At the PBEsol+DMFT at 600 K with a fixed double counting, paramagnetic level, Co4Ni8Zn3Ga (P4/mmm) shows a mass enhancement by DMFT of 2.60, an electronic heat capacity coefficient γ by DMFT, per formula unit of 228.3 mJ/(mol K²), a largest instantaneous local moment along one axis by DMFT of 1.73 μB and a paramagnet's largest lasting local moment along one axis by DMFT of 1.20 μB.

At the PBEsol+DMFT at 600 K with a fixed double counting, paramagnetic level, CoNi2 (Pnma) (double counting: fixed, kelvin: 600) shows a mass enhancement by DMFT of 2.20, an electronic heat capacity coefficient γ by DMFT, per formula unit of 55.9 mJ/(mol K²), a paramagnet's largest lasting local moment along one axis by DMFT of 1.00 μB and a largest instantaneous local moment along one axis by DMFT of 1.68 μB.

At the r²SCAN+DMFT at 600 K, paramagnetic level, Sr12Co5FeGa6As6O18 (C222) (double counting: following, bands: r2scan, kelvin: 600) (remark: with its metals' d counts shifted unequally) shows a mass enhancement by DMFT of 1.37 and an electronic heat capacity coefficient γ by DMFT, per formula unit of 40.5 mJ/(mol K²).

At the PBEsol+DMFT at 600 K, paramagnetic level, ScTi5N6 (C2/m) shows a mass enhancement by DMFT of 1.19, an electronic heat capacity coefficient γ by DMFT, per formula unit of 12.4 mJ/(mol K²), an instantaneous local moment by DMFT of 1.43 μB, a lasting local moment by DMFT of 0.09 μB and a paramagnet's gap by DMFT of 0.0 eV.

At the PBEsol+DMFT at 600 K, paramagnetic level, Sr2TiVN4 (P4mm) shows a mass enhancement by DMFT of 3.55, an electronic heat capacity coefficient γ by DMFT, per formula unit of 29.0 mJ/(mol K²), a largest instantaneous local moment along one axis by DMFT of 1.69 μB, a paramagnet's largest lasting local moment along one axis by DMFT of 0.81 μB and a paramagnet's gap by DMFT of 0.0 eV.

At the PBEsol+DMFT at 600 K, paramagnetic level, Cu6MgO8 (Fm-3m) shows a mass enhancement by DMFT of 2.74, an electronic heat capacity coefficient γ by DMFT, per formula unit of 43.1 mJ/(mol K²), a largest instantaneous local moment along one axis by DMFT of 0.87 μB, a paramagnet's largest lasting local moment along one axis by DMFT of 0.36 μB and a paramagnet's gap by DMFT of 0.0 eV.

At the r²SCAN+DMFT at 600 K, paramagnetic level, Nb2O3 (C2/c) shows a mass enhancement by DMFT of 1.09, an electronic heat capacity coefficient γ by DMFT, per formula unit of 2.5 mJ/(mol K²), a largest instantaneous local moment along one axis by DMFT of 1.49 μB, a paramagnet's largest lasting local moment along one axis by DMFT of 0.09 μB and a paramagnet's gap by DMFT of 0.0 eV.

At the PBEsol+DMFT at 600 K, paramagnetic level, RuOs2O6 (Pnnm) shows a mass enhancement by DMFT of 1.07, an electronic heat capacity coefficient γ by DMFT, per formula unit of 22.3 mJ/(mol K²), a largest instantaneous local moment along one axis by DMFT of 1.41 μB, a paramagnet's largest lasting local moment along one axis by DMFT of 0.23 μB and a paramagnet's gap by DMFT of 0.0 eV.

At the r²SCAN+DMFT at 600 K, paramagnetic level, Ba2Ti2O5 (P4/mmm) shows a mass enhancement by DMFT of 1.37, an electronic heat capacity coefficient γ by DMFT, per formula unit of 16.5 mJ/(mol K²), an instantaneous local moment by DMFT of 1.27 μB, a lasting local moment by DMFT of 0.20 μB and a paramagnet's gap by DMFT of 0.0 eV.

According to PBEsol+DMFT at 600 K, paramagnetic, Z-phase CrTaN has a mass enhancement by DMFT of 1.17, an electronic heat capacity coefficient γ by DMFT, per formula unit of 2.6 mJ/(mol K²), an instantaneous local moment by DMFT of 1.87 μB, a lasting local moment by DMFT of 0.00 μB and a paramagnet's gap by DMFT of 0.0 eV.

According to PBEsol+DMFT at 600 K, paramagnetic, Cu3V4O12 (Im-3) has a mass enhancement by DMFT of 2.53, an electronic heat capacity coefficient γ by DMFT, per formula unit of 54.1 mJ/(mol K²), a largest instantaneous local moment along one axis by DMFT of 1.49 μB, a paramagnet's largest lasting local moment along one axis by DMFT of 0.52 μB and a paramagnet's gap by DMFT of 0.0 eV.

According to r²SCAN+DMFT at 600 K, paramagnetic, NbV2O7 (Pa-3) has a mass enhancement by DMFT of 1.35, an instantaneous local moment by DMFT of 1.48 μB, a lasting local moment by DMFT of 0.26 μB and a paramagnet's gap by DMFT of 0.0 eV.

According to PBEsol+DMFT at 600 K, paramagnetic, CsCrN2 (Fd-3m) has a mass enhancement by DMFT of 1.24, an electronic heat capacity coefficient γ by DMFT, per formula unit of 5.2 mJ/(mol K²), a largest instantaneous local moment along one axis by DMFT of 1.79 μB, a paramagnet's largest lasting local moment along one axis by DMFT of 0.22 μB and a paramagnet's gap by DMFT of 0.0 eV.

According to PBEsol+DMFT at 600 K, paramagnetic, V7CrGa4N4 (C2/m) has a mass enhancement by DMFT of 1.76, an electronic heat capacity coefficient γ by DMFT, per formula unit of 62.5 mJ/(mol K²), an instantaneous local moment by DMFT of 2.56 μB, a lasting local moment by DMFT of 1.68 μB and a paramagnet's gap by DMFT of 0.0 eV.

According to PBEsol+DMFT at 600 K, paramagnetic, GaTi3N2 (P63/mmc) has a mass enhancement by DMFT of 1.20, an electronic heat capacity coefficient γ by DMFT, per formula unit of 12.6 mJ/(mol K²), a largest instantaneous local moment along one axis by DMFT of 1.53 μB, a paramagnet's largest lasting local moment along one axis by DMFT of 0.10 μB and a paramagnet's gap by DMFT of 0.0 eV.

At the PBEsol+DMFT at 600 K, paramagnetic level, ScTi2N2 (Immm) shows a mass enhancement by DMFT of 1.14, an electronic heat capacity coefficient γ by DMFT, per formula unit of 6.9 mJ/(mol K²), an instantaneous local moment by DMFT of 1.49 μB, a lasting local moment by DMFT of 0.10 μB and a paramagnet's gap by DMFT of 0.0 eV.